Computed values

Crystal  Symmetry  Method  Refractive index at long wavelengths  Electronic permittivity  Refractive index at 589 nm  Birefringence at long wavelengths  Birefringence at 589 nm  Onset of direct absorption at 1 per μm [eV]
tetragonal LaLuCu2O2S2  P4mm, tetragonal  r2SCAN shifted to the HSE06 gap  2.53  6.40  2.70  0.114  0.174  2.49